Simulation summary

formula	case	theory	remark	substitutional energy [eV]
L10 IrNb	W_Ir center, 1 of 16 replaced	rMS-RPBEl	doubtful: it includes the strain energy of another functional's geometry	2.02